Computed values

Mg$_{4}$B$_{6}$O$_{12}$S (I$\bar{4}$3m) by first-order quasi-harmonic phonons in HSE06 (with r²SCAN's k-mesh correction) => highest directional linear thermal expansivity at T = 300 K calculated with HSE06 2.7 ×10⁻⁶ K⁻¹, largest absolute eigenvalue of the HSE06 thermal expansion tensor α$_{ij}$ at 300 K 2.7 ×10⁻⁶ K⁻¹